First-principles data

Formula & Space group & System & Functional & Remark & Result \\
\hline
trirutile CoSb$_2$O$_6$ & - & (0 0 1) facet, CoO$_2$ termination above SbO$_2$, from the bulk band edges & HSE & - & VBM depth below vacuum 6.82 eV \\
Y$_3$O$_4$Br & No. 63 & Se incorporated on the Br sublattice & r2SCAN with HSE06 band edges & - & (+1/0) charge transition level above the VBM 0.86 eV; (+1/0) charge transition level below the CBM 4.92 eV; (0/-1) charge transition level above the VBM 1.98 eV; (0/-1) charge transition level below the CBM 3.80 eV \\
AgCd$_2$InS$_4$ & No. 121 & Cd on the Ag site & HSE & - & (+1/0) charge transition level above the VBM 1.74 eV; (+1/0) charge transition level below the CBM 0.03 eV \\
ordered GaAs$_{0.75}$P$_{0.25}$ & No. 215 & neutral P vacancy, P-rich growth conditions & r²SCAN & - & E$_f$ (unrelaxed) 4.22 eV; change in net magnetic moment 0.9 μ_B \\
Li$_2$W$_2$O$_7$ & No. 2 & native O interstitial & r2SCAN with HSE06 band edges & - & emission FWHM at room temperature for hole capture in charge state -2 0.68 eV \\
ordered In$_{0.25}$Al$_{0.75}$N & No. 8 & Al vacancy, 2a site at x = 0.75, y = 0, z = 0.09, in equilibrium with the competing phases the host would decompose into & r2SCAN with HSE06 band edges & further charges may be stable & defect formation energy E^f for a mid-gap Fermi level 5.49 eV \\
beta-Cu$_2$P$_2$O$_7$ & - & (1 1 $\bar{1}$) facet, O termination above O, from the bulk band edges & r²SCAN & - & VBM depth below vacuum 8.15 eV \\
Na2UO2(P2O7) & Pna21 & Na vacancy, site 4a at 0.03 0.02 0 & r2SCAN with HSE06 band edges & further charges may be stable & (0/-1) charge transition level above the VBM 1.54 eV; (0/-1) charge transition level below the CBM 2.77 eV \\
marcasite-type FeSe$_2$ & - & O incorporated on the Se sublattice & r2SCAN with HSE06 band edges & further charges may be stable & unpaired electron number in the q = +2 state 2; unpaired electron number in the q = -1 state 1; unpaired electron number in the q = -2 state 0.00 \\
triclinic WO$_3$ & - & (0 1 0) facet, 2 O termination above W$_2$O$_3$, from the bulk band edges & r²SCAN & - & VBM depth below vacuum 8.13 eV \\
SrCo$_2$Ge$_2$ & No. 139 & (1 0 1) facet, a half-occupied layer of Sr termination above Co & r²SCAN & - & surface energy σ 1.30 J m⁻² \\
La2MgGeO6 & R-3 & Ni on Mg's site & r2SCAN with HSE06 band edges & further charges may be stable & unpaired electron number in the q = +2 state 0.00; unpaired electron number in the q = 0 state 2; unpaired electron number in the q = -2 state 0.00 \\
ZrSnS$_3$ & No. 62 & (1 0 0) facet, Sn termination above S (out of ZrS), S, Zr (out of ZrS) and S & r2SCAN+rVV10 & - & surface energy σ 0.33 J m⁻² \\
La$_3$Pt$_4$ & No. 148 & (10$\bar{1}$1) facet, Pt termination above La & r²SCAN & - & mean surface excess energy per unit area 1.16 J m⁻²; mean direction-averaged surface stress (tensile positive) 1.1 N/m \\
EuNi$_5$As$_3$ & No. 63 & (0 2 1) facet, a half-occupied layer of Ni termination above Eu & r²SCAN & - & outward relaxation of surface Ni atoms relative to the slab center -0.28 Å \\
sulvanite Cu3NbS4 & P-43m & Cu vacancy & r2SCAN with HSE06 band edges & - & unpaired electron number in the q = 0 state 1; unpaired electron number in the q = -1 state 0.00 \\
skippenite (Bi$_2$TeSe$_2$) & - & neutral Bi vacancy, Bi-rich growth conditions & r2SCAN+rVV10 & - & E$_f$ (unrelaxed) 3.45 eV \\
marcasite-type RuTe$_2$ & No. 58 & F incorporated on the Te sublattice & r2SCAN with HSE06 band edges & - & luminescence band width at room temperature for capture of an electron by the defect with charge 0 0.26 eV \\
diamond-cubic Ge & No. 227 & Ni substitutional & r2SCAN with HSE06 band edges & further charges may be stable & luminescence band width at room temperature for capture of an electron by the defect with charge 0 0.21 eV \\
Ca$_2$ZrTiSi$_2$O$_{10}$ & No. 2 & N incorporated on the O sublattice, 2i Wyckoff site with reduced coordinates (0.39, 0.24, 0.57) & r2SCAN with HSE06 band edges & - & luminescence band width at room temperature for capture of an electron by the defect with charge 0 0.81 eV \\
Ti$_4$BN$_2$ & No. 63 & nickel dissolved at low concentration & r²SCAN & it replaces B; with a chemical potential of -1.49 eV for the replaced atom & ΔH$_{sol}$ (elemental solute reference) -0.15 eV \\
Ba$_2$H$_3$Br & No. 164 & (0001) facet, a half-occupied layer of Br termination above Ba, from the bulk band edges & r²SCAN & - & VBM depth below vacuum 4.97 eV \\
Tl$_3$SbS$_4$ & No. 2 & (0 1 0) facet, Tl termination above S, from the bulk band edges & HSE & - & E$_{vac}$ − E$_{CBM}$ 3.13 eV \\
Mg2ZnN2 & I4/mmm & interstitial N & r2SCAN with HSE06 band edges & - & unpaired electron number in the q = +1 state 0.00; unpaired electron number in the q = 0 state 1; unpaired electron number in the q = -1 state 0.00; unpaired electron number in the q = -3 state 0.00 \\
K$_2$Ni$_3$S$_4$ & No. 70 & (0 0 1) facet, K termination above 2 S, from the bulk band edges & r²SCAN & - & E$_{vac}$ − E$_{CBM}$ 2.20 eV \\
RbCrO$_3$Cl & No. 14 & (1 0 0) facet, O termination above Rb, from the bulk band edges & HSE & - & VBM depth below vacuum 8.53 eV \\
ScNb2Al4 & I4/mmm & (101) surface, ending in half a plane of Sc over Nb & r²SCAN & - & surface energy σ 1.94 J m⁻² \\
ordered Sn$_{0.5}$Ge$_{0.5}$O$_2$ & No. 65 & Cl incorporated on the O sublattice, 4i Wyckoff site with reduced coordinates (0, 0.32, 0) & HSE & - & (+1/0) charge transition level above the VBM 2.95 eV; (+1/0) charge transition level below the CBM 0.02 eV \\
Mn$_2$Ge & No. 194 & (10$\bar{1}$0) facet, a half-occupied layer of MnGe termination above MnGe and 2 Mn and, on the other side, a half-occupied layer of MnGe termination above 2 Mn & r²SCAN & - & mean surface excess energy per unit area 1.32 J m⁻²; mean direction-averaged surface stress (tensile positive) 1.6 N/m \\
La$_3$AlO$_6$ & No. 36 & Cl incorporated on the O sublattice, Wyckoff site 4a, x = 0, y = 0.45, z = 0.69 & r2SCAN with HSE06 band edges & further charges may be stable & emission FWHM at room temperature for hole capture in charge state -1 0.65 eV \\
Ho$_2$Si$_4$CN$_6$ & No. 14 & self-trapped hole polaron & r²SCAN & - & trapping energy 0.14 eV; E$_t$ − E$_v$ 0.64 eV; lattice distortion energy 0.50 eV \\
GdBe$_{13}$ & No. 226 & (1 0 0) facet, a half-occupied layer of Gd termination above 2 Be & r²SCAN & - & outward relaxation of surface Gd atoms relative to the slab center -0.05 Å \\